Computed values

[rev-vdW-DF2] bare tetragonal SrTiO3(001), TiO2-ended, ordered monolayer of the amine C8H19N (R-NH2 → RNH2*, R = octyl), grafting density 4.95 molecules/nm², 3 per simulation cell (remark: this kind of calculation missed its lab check): monolayer thickness (top atom of the uncoated surface to top atom of the molecules, excluding H) = 10.9 Å
[rev-vdW-DF2] adsorbate-free Rh(111) surface, ordered monolayer of the thiol C10H5F17S (R-SH → RS* + ½ H2, R = 1H,1H,2H,2H-perfluorodecyl), grafting density 2.3 molecules/nm², 1 per simulation cell (remark: this kind of calculation missed its lab check): monolayer thickness (top atom of the uncoated surface to top atom of the molecules, excluding H) = 10.1 Å
[rev-vdW-DF2] bare AlN(101̄0) surface, ordered monolayer of the phosphonic acid C6H6F9O3P (R-PO(OH)2 → RPO3H* + H*, R = 1H,1H,2H,2H-perfluorohexyl, H* on a surface anion), grafting density 2.16 molecules/nm², 1 per simulation cell (remark: this kind of calculation missed its lab check; protons moved, so the layer isn't quite the equation's product): monolayer thickness (top atom of the uncoated surface to top atom of the molecules, excluding H) = 7.8 Å
[rev-vdW-DF2] adsorbate-free W(110) surface, ordered monolayer of the phosphonic acid C6H2F5O3P (R-PO(OH)2 → RPO3H* + ½ H2, R = pentafluorophenyl), grafting density 3.54 molecules/nm², 2 per simulation cell (remark: this kind of calculation missed its lab check): monolayer thickness (top atom of the uncoated surface to top atom of the molecules, excluding H) = 8.7 Å
[rev-vdW-DF2] bare GeO₂(110) in the rutile structure, ordered monolayer of the carboxylic acid C5H10O2 (R-COOH → RCOO* + H*, R = butyl, H* on a surface anion), grafting density 4.2 molecules/nm², 3 per simulation cell (remark: this kind of calculation missed its lab check; sensitive to the slab's thickness; protons moved, so the layer isn't quite the equation's product): monolayer thickness (top atom of the uncoated surface to top atom of the molecules, excluding H) = 4.8 Å
[rev-vdW-DF2] adsorbate-free hexagonal-phase La₂O₃(0001), ordered monolayer of the sulfonic acid C10H5F17O3S (R-SO3H → RSO3* + H*, R = 1H,1H,2H,2H-perfluorodecyl, H* on a surface anion), grafting density 2.49 molecules/nm², 1 per simulation cell (remark: this kind of calculation missed its lab check; includes a rearrangement of the surface): monolayer thickness (top atom of the uncoated surface to top atom of the molecules, excluding H) = 12.0 Å
[rev-vdW-DF2] adsorbate-free Ni(111) surface, ordered monolayer of the alkyne C12H5F17 (R-C≡CH → RCC* + ½ H2, R = 1H,1H,2H,2H-perfluorodecyl), grafting density 2.75 molecules/nm², 1 per simulation cell (remark: this kind of calculation missed its lab check): monolayer thickness (top atom of the uncoated surface to top atom of the molecules, excluding H) = 12.4 Å
[rev-vdW-DF2] bare TiO₂(110) in the rutile structure, ordered monolayer of the thiol C6H5F9S (R-SH → RS* + H*, R = 1H,1H,2H,2H-perfluorohexyl, H* on a surface anion), grafting density 2.61 molecules/nm², 1 per simulation cell (remark: this kind of calculation missed its lab check; sensitive to the slab's thickness): monolayer thickness (top atom of the uncoated surface to top atom of the molecules, excluding H) = 7.0 Å
[rev-vdW-DF2] bare RuAl(110) surface, ordered monolayer of the carboxylic acid C5H10O2 (R-COOH → RCOO* + ½ H2, R = butyl), grafting density 3.19 molecules/nm², 2 per simulation cell (remark: this kind of calculation missed its lab check; r2SCAN+rVV10's magnetism here may be an artefact): monolayer thickness (top atom of the uncoated surface to top atom of the molecules, excluding H) = 5.0 Å